rhombohedral CHf2N (R-3m), neutral C-site vacancy (VC), 28-atom cell | r²SCAN | density of states within about 0.4 eV of the Fermi level: 0.239 states/eV per atom
chalcopyrite As2BeSi, (110)-oriented surface, 15.1 Å film | r²SCAN | surface energy: 1.00 J/m2